Computed values

Q: What does HSE06 give for a Ge dangling bond (backed by three Ge) near the interface of Al2O3 on Ge(001) (0.7 Å into the Ge from interface 1, the upper (001) face of Ge against Al2O3, total charge +1, reaction: Ge-H → bare Ge + H in a nearby bond) (remark: one path at one site in one model; the bonds that change differ from those named; an end point may not be fully relaxed; more than one step, with one saddle converged; not checked against measurements)?
A: The energy of the transition state relative to the neutral passivated site alone and a hole at the valence edge of Ge is 0.84 eV.